DFT results

compound; symmetry; functional; remark; formation energy [eV per atom]
Sr4Ir2CdIn3 intermetallic; Cm, monoclinic; r2SCAN+SOC; doubtful: it includes the strain energy of another functional's geometry; -0.4